crystal & space group & case & method & density of states within about 0.2 eV of the Fermi level [states/eV per atom] \\
\hline
NbW$_{2}$S$_{3}$Te$_{3}$ & Cm & two-dimensional crystal, 3-layer slab & rev-vdW-DF2 & 0.413 \\
PdHg(0 0 1) slab & P2$_{1}$3 & 13.0 Å thick & WC & 0.301 \\